Calculated properties

HfRh2Pd in P4/mmm by r2SCAN => modulus of rigidity 110 GPa, E-modulus 283 GPa, negative ratio of transverse to axial strain 0.29, D_calc 13.4 g/cm³, B 224 GPa, universal anisotropy 0.47
Ba2Au6GeSi in C2/m by r2SCAN => modulus of rigidity 17.4 GPa, E-modulus 48.1 GPa, negative ratio of transverse to axial strain 0.38, D_calc 10.8 g/cm³, B 69.4 GPa, universal anisotropy 2.0
ZnCdTeSe in P3m1 by r2SCAN+rVV10 => modulus of rigidity 17.7 GPa, E-modulus 47.4 GPa, negative ratio of transverse to axial strain 0.34, D_calc 5.65 g/cm³, B 49.4 GPa, universal anisotropy 0.33
Hf3IrAu2Al3 in P-62m by r2SCAN => modulus of rigidity 78.4 GPa, E-modulus 203 GPa, negative ratio of transverse to axial strain 0.29, D_calc 12.5 g/cm³, B 162 GPa, universal anisotropy 0.33
Y4SnTe2Se in P2/m by r2SCAN+rVV10 => modulus of rigidity 39.6 GPa, E-modulus 99.3 GPa, negative ratio of transverse to axial strain 0.25, D_calc 5.99 g/cm³, B 67.0 GPa, universal anisotropy 1.5
CoMnCrO4 in Imma by r2SCAN+U => modulus of rigidity 65.9 GPa, E-modulus 177 GPa, negative ratio of transverse to axial strain 0.34, D_calc 5.29 g/cm³, B 190 GPa, universal anisotropy 0.58
CaNi2FeP3O12 in Imma by r2SCAN+U => modulus of rigidity 65.5 GPa, E-modulus 167 GPa, negative ratio of transverse to axial strain 0.27, D_calc 3.79 g/cm³, B 121 GPa, universal anisotropy 0.16
Mn5Si3-type Y5Si3 by r2SCAN => modulus of rigidity 56.7 GPa, E-modulus 136 GPa, negative ratio of transverse to axial strain 0.20, D_calc 4.43 g/cm³, B 74.1 GPa, universal anisotropy 0.11; vs experimental value: density = 4.514 g/cm³ (X-ray)